Calculated properties

We ran HSE06 on r²SCAN geometries on a Zn atom (bonded to 6 O; 3.46 Å from the defect) at an O vacancy (charge +2; the missing O was bonded to 2 In and 2 Ga; nearest metals Ga at 2.0 Å, Ga at 2.3 Å, In at 2.5 Å, In at 2.5 Å and Ga at 3.0 Å) in a-InGaZnO4 (cooling rate 3 K/ps) (remark: such values missed their lab check; a learned potential made the glass) and found that its electric quadrupole interaction constant C_Q(⁶⁷Zn) is 10.1 MHz.